DFT results

Compound & Symmetry & System & Method & Remark & Result \\
\hline
ordered Ta0.5Nb0.5C(101) & I41/amd, tetragonal & t_film = 8.0 Å & HSE06 & - & density of states N(E) averaged over approximately EF ± 0.2 eV 0.282 states/eV per atom \\
Au5 Sr1 Zn1(100) & I-4m2, tetragonal & t_film = 7.1 Å & r2SCAN-L & doubtful & density of states N(E) averaged over approximately EF ± 0.2 eV 0.245 states/eV per atom \\
Cr2 Ti1 & - & thin film exposing the (10-10) face, thickness ~8 Å, Mn replacing the outermost Cr atoms & r2SCAN & doubtful & density of states N(E) averaged over approximately EF ± 0.2 eV 0.988 states/eV per atom; degree of spin polarisation around EF 1.51 %; max. atomic spin moment ms 3.386 μB \\
Au1 In2 Ni1 & - & thin film exposing the (11-20) face, thickness ~8 Å, Ag replacing the outermost In atoms & HSE06 & - & density of states N(E) averaged over approximately EF ± 0.2 eV 0.304 states/eV per atom \\